Simulation summary

Crystal, Space group, experimental value, Theory, ΔEf [eV/atom]
ZnSiO₃, Ibam, ZnSiO3 (phase not stated): formation enthalpy -2.555 eV/atom (298 K), DFT (r2SCAN), -2.44